Computed values

Crystal; Symmetry; System; Method; V/N [Å³/atom]
TiCu2Ag2Te4; I-42m; under biaxial strain of +0.75% in the (001) plane; DFT (r2SCAN); 27